r2SCAN+rVV10 gives C2H9NO6P2 in P-1 an elastic constant (C45) of -2.1 GPa, an elastic constant (C46) of -2.4 GPa and an elastic constant (C56) of 0.7 GPa.
r2SCAN+rVV10 gives potassium lanthanum yttrium sulfide (K₃La₂YS₆) in C2/m a field gradient Vzz (La) of 6.29 ×10²¹ V/m², a field gradient's asymmetry (La) of 0.02, a quadrupole coupling size (La) of 31.3 MHz, a highest NQR line (La) of 6.71 MHz, a field gradient Vzz (Y) of 1.59 ×10²¹ V/m² and a field gradient's asymmetry (Y) of 0.05.